{"formula": "Zn4S3Te", "sg": "R3m", "case": "(11-20) surface, 9.8 Å film", "xc": "HSE12s+SOC", "VBM depth below vacuum [eV]": 5.7}
{"formula": "rhombohedral Hg3MgSeTe3", "sg": "R3m", "case": "(11-20) slab, 4.5 Å film", "xc": "WC", "VBM depth below vacuum [eV]": 5.4}
{"formula": "monoclinic GaBiSe3", "sg": "P2_1/m", "case": "(110) slab, 13.9 Å film", "xc": "r2SCAN", "VBM depth below vacuum [eV]": 6.0}
{"formula": "HgPtCl6", "sg": "C2/m", "case": "sheet, 3 layers", "xc": "rVV10", "VBM depth below vacuum [eV]": 6.9}
{"formula": "orthorhombic Sn2PbTe3", "sg": "Immm", "case": "(100) slab, 4.5 Å film", "xc": "WC", "VBM depth below vacuum [eV]": 4.5}
{"formula": "cubic RhAsTe", "sg": "P2_13", "case": "(001) slab, 12.3 Å film", "xc": "r2SCAN", "VBM depth below vacuum [eV]": 4.9}
{"formula": "hexagonal LuTeH", "sg": "P-6m2", "case": "(11-20) slab, 9.6 Å film", "xc": "HSE06", "VBM depth below vacuum [eV]": 5.2}
{"formula": "monoclinic WCuO4", "sg": "P2_1/c", "case": "(001) slab, 7.9 Å film", "xc": "N12", "remark": "not the ground state", "VBM depth below vacuum [eV]": 6.7}
{"formula": "tetragonal ZnCu2Sr2O2Se2", "sg": "I4/mmm", "case": "(100) slab, 4.0 Å film", "xc": "PBEsol", "VBM depth below vacuum [eV]": 3.1}
{"formula": "orthorhombic TlNa4I5", "sg": "Immm", "case": "(010) slab, 13.2 Å film", "xc": "PBEsol+D3", "VBM depth below vacuum [eV]": 5.6}
{"formula": "tetragonal Sr2SbBr", "sg": "I4_1/amd", "case": "(101) slab, 11.6 Å film", "xc": "r2SCAN+SOC", "VBM depth below vacuum [eV]": 3.0}
{"formula": "orthorhombic MoMg3N3", "sg": "Cmcm", "case": "(001) slab, 4.4 Å film", "xc": "HSE06", "VBM depth below vacuum [eV]": 3.2}
{"formula": "SnPbSe2", "case": "Pb_Sn[0] center in a sheet, 36-atom cell", "xc": "vdW-DF3-opt2", "remark": "doubtful", "VBM depth below vacuum [eV]": 5.9}
{"formula": "rhombohedral Pb2BaC2O6F2", "sg": "R-3m", "case": "2D sheet, 3 layers", "xc": "HSE12s", "VBM depth below vacuum [eV]": 6.1}
{"formula": "Cs2PdS2", "sg": "Immm", "case": "(010) surface, 7.4 Å film", "xc": "PBEsol", "VBM depth below vacuum [eV]": 3.5}
{"formula": "monoclinic Al3GaInAs5", "sg": "Cm", "case": "(010) slab, 4.1 Å film", "xc": "PBEsol", "VBM depth below vacuum [eV]": 5.5}
{"formula": "Sr2AuN", "sg": "P21/m", "case": "(110) surface, 8.9 Å film", "xc": "LDA", "VBM depth below vacuum [eV]": 1.6}
{"formula": "CdHgSe2", "sg": "Cm", "case": "(010) surface, 8.7 Å film", "xc": "rev-vdW-DF2", "VBM depth below vacuum [eV]": 5.5}
{"formula": "tetragonal AuNaC2", "sg": "P4/mmm", "case": "(110) slab, 7.9 Å film", "xc": "HSE06", "VBM depth below vacuum [eV]": 6.1}
{"formula": "ZrHfS4", "case": "V_Hf[0] center in a sheet, 24-atom cell", "xc": "PBEsol", "VBM depth below vacuum [eV]": 6.3}
{"formula": "rhombohedral TaLa2LiO6", "sg": "R-3", "case": "(11-20) slab, 11.3 Å film", "xc": "PBEsol", "remark": "doubtful: the cells may differ in a second way, such as a distortion that only some of them made, so their differences needn't come from the stated change", "VBM depth below vacuum [eV]": 6.4}
{"formula": "InSiS3", "case": "Si_In[0] center in a sheet, 30-atom cell", "xc": "HSE12", "remark": "doubtful", "VBM depth below vacuum [eV]": 5.3}
{"formula": "Sn2HfS3Se3", "case": "Sn_S[0] center (next to 3 Sn) in a sheet, 27-atom cell", "xc": "TM", "remark": "doubtful", "VBM depth below vacuum [eV]": 5.5}
{"formula": "monoclinic In3PSb2", "sg": "Cm", "case": "(010) slab, 20.1 Å film", "xc": "HSE12s", "VBM depth below vacuum [eV]": 4.9}
{"formula": "orthorhombic Ca2PN3", "sg": "Cmce", "case": "(001) slab, 5.6 Å film", "xc": "PBEsol", "VBM depth below vacuum [eV]": 4.2}
{"formula": "rhombohedral AlBN2", "sg": "R3m", "case": "(11-20) slab, 7.1 Å film", "xc": "r2SCAN", "VBM depth below vacuum [eV]": 5.0}
{"formula": "tetragonal PbFAt", "sg": "P4/nmm", "case": "2D sheet, 1 layer", "xc": "rev-vdW-DF2", "VBM depth below vacuum [eV]": 6.0}
{"formula": "CsK2OsO4", "sg": "I-4m2", "case": "(100) surface, 12.8 Å film", "xc": "r2SCAN", "VBM depth below vacuum [eV]": 3.2}
{"formula": "In2Al2AsSb3", "sg": "P3m1", "case": "(11-20) surface, 8.8 Å film", "xc": "EV93", "VBM depth below vacuum [eV]": 4.7}
{"formula": "Mo2S3Te", "case": "substitutional vanadium on the Mo site (next to 4 S and 2 Te) in a sheet, 1 in 12", "xc": "HISS", "remark": "doubtful", "VBM depth below vacuum [eV]": 6.6}
{"formula": "rhombohedral ThOHCl", "sg": "R-3m", "case": "2D sheet, 1 layer", "xc": "HISS", "VBM depth below vacuum [eV]": 9.3}
{"formula": "CoPS", "sg": "P21/c", "case": "(001) surface, 13.3 Å film", "xc": "r2SCAN+rVV10", "VBM depth below vacuum [eV]": 5.2}